Calculated properties

At the r2SCAN meta-GGA level, MnCuAu<sub>4</sub> (space group C2/m, No. 12) shows a largest sphere-integrated spin magnetic moment of 4.21 μ_B.